Computed values

1. transition state of the gas-phase protolysis MoHCp(CO)3 + HCl → MoCpCl(CO)3 + H2, singlet path: ωB97X-D3(BJ) breaking Mo–H bond length 2.16 Å, Mo-H Mayer bond order (breaking bond) 0.17, breaking H–Cl bond length 1.94 Å, H-Cl Mayer bond order (breaking bond) 0.14, incipient Mo–Cl bond distance 3.03 Å, Mayer bond order (MBO) of the Mo–Cl bond being formed 0.42